Calculated properties

1T-TiSe2 in P-3m1
functional: MS2
density of electronic states g(E) within roughly 0.2 eV on either side of the Fermi level: 0.224 states/eV per atom
⟨vF⟩: 3.601 10⁵ m/s

tin(IV) nitride (Sn3N4) in P31c
functional: PET-OMAD-S (machine-learned potential)
bulk elastic modulus: 127 GPa
experiment: Sn3N4 (γ, spinel, Fd-3m): bulk modulus 149 GPa (equation of state)